{"compound": "monoclinic hafnium dioxide", "system": "F incorporated on the O sublattice paired with a vacant O site, charge 0, spin 1/2, on the O site with 4 Hf at a mean 2.20 Å and the O site with 3 Hf at a mean 2.08 Å, about C1 symmetry, nucleus: O with 4 Hf at 2.11 to 2.25 Å, 3.92 Å from the atom with the most spin", "method": "HSE06", "principal ¹⁷O hyperfine value (smallest in size) [MHz]": -2.15, "principal ¹⁷O hyperfine value (middle in size) [MHz]": -2.65, "principal ¹⁷O hyperfine value (largest in size) [MHz]": -12.9, "core-polarization part of the isotropic ¹⁷O hyperfine coupling [MHz]": 2.11}
{"compound": "α-quartz silicon dioxide", "space_group": "P3221", "system": "F incorporated on the O sublattice paired with a vacant Si site, charge -2, spin 1/2, about C1 symmetry, nucleus: O with 2 Si at 1.61 to 1.65 Å, 2.64 Å from the atom with the most spin", "method": "HSE06", "remark": "HSE06, which gave the structure, may spread the hole too far", "principal ¹⁷O hyperfine value (smallest in size) [MHz]": -11.2, "principal ¹⁷O hyperfine value (middle in size) [MHz]": -11.4, "principal ¹⁷O hyperfine value (largest in size) [MHz]": -18.7, "core-polarization part of the isotropic ¹⁷O hyperfine coupling [MHz]": 1.54}